- gallium aluminum sulfide (GaAlS<sub>3</sub>) in Cc, monoclinic: PET-OMat-S (machine-learned potential) bulk modulus 30 GPa
- Zr<sub>2</sub>CrMnFe<sub>2</sub> intermetallic in C2/m, monoclinic: SevenNet-0 (machine-learned potential) bulk modulus 133 GPa
- lanthanum lutetium oxide (La<sub>4</sub>Lu<sub>2</sub>O<sub>9</sub>) in P3m1, trigonal: PET-OMAD-S (machine-learned potential) (remark: doubtful: it relaxed to a cell whose proportions differ from the given one's by over 8%) bulk modulus 145 GPa
- TaMnIrNi intermetallic in Pmmm, orthorhombic: MACE-MPA-0 (machine-learned potential) bulk modulus 217 GPa